Within HLE16, ordered YAl$_{0.75}$Ga$_{0.25}$O$_3$ [P-1] is found to have a CBM effective mass of 1.41 m0.

Within r²SCAN, Al3 Ba2 H3 Ra1 Si3 [R3] is found to have a CBM effective mass of 0.34 m0.

ordered Mg$_{0.5}$Zn$_{0.5}$Al$_2$O$_4$ [Amm2] was studied in r²SCAN, where its CBM effective mass equals 0.42 m0.

As1 Cl6 Na2 Rb1 [R-3] was studied in r²SCAN (remark: doubtful), where its CBM effective mass equals 1.57 m0.

A nanosheet of ordered Sn$_{0.5}$Ge$_{0.5}$SSe [Cm] (1 monolayer) was studied in LDA (remark: doubtful), where its CBM effective mass equals 0.37 m0.

Within rVV10, I2 S2 Zr1 [C2/m] is found to have a CBM effective mass of 1.32 m0.

Within r²SCAN, AgAl4InSe8 [P-42m] is found to have a CBM effective mass of 0.28 m0.

Within WC, Hf1 O8 Si1 Sn2 [Immm] is found to have a CBM effective mass of 0.28 m0.

Within LDA, Ga1 In2 Se2 Te1 [Cm] is found to have a CBM effective mass of 0.07 m0.

HfZr2SnO8 [P-42m] was studied in r²SCAN, where its CBM effective mass equals 1.24 m0.

Sr2CdPAs [Cmc21] was studied in HISS+SOC, where its CBM effective mass equals 0.17 m0.

Within PBEsol, Ag1 Al1 S1 Te1 [I2$_1$2$_1$2$_1$] is found to have a CBM effective mass of 0.17 m0.

Ba2 O2 Se1 Te1 Zn2 [P3m1] was studied in r²SCAN+D3(BJ)-ATM, where its CBM effective mass equals 0.24 m0.

Within PBEsol, MgCd3Te4 [P-43m] is found to have a CBM effective mass of 0.09 m0.

Within r²SCAN+D3(BJ), ordered Hf$_{0.25}$Zr$_{0.25}$Ti$_{0.5}$S$_2$ [P2/m] (remark: doubtful) is found to have a CBM effective mass of 0.62 m0.

Within PBEsol, Al3InAsSb3 [Cm] (remark: doubtful) is found to have a CBM effective mass of 0.15 m0.